Simulation summary

## orthorhombic ordered Ga0.75Al0.25Sb in No. 23
rMS-RPBEl results
electronic DOS in a window of about ±0.4 eV centered on the Fermi energy: 0.381 states/eV per atom

## orthorhombic La2InGe in No. 38, neutral In(La) center (next to 3 Ge and 4 In), pure-element reservoirs, 28-atom supercell
r2SCAN+SOC results
remark: doubtful: it includes the strain energy of another functional's geometry
formation enthalpy: 1.3 eV

## orthorhombic Ta2Ru5As in No. 55, Ti(Ta) center, 1/8 substitution
GGA-PBEsol results
electronic DOS in a window of about ±0.4 eV centered on the Fermi energy: 0.515 states/eV per atom

## trigonal Sr6Pt2Au in No. 162, (11-20) slab, thickness t = 11.1 Å
HISS results
vacuum work function: 2.6 eV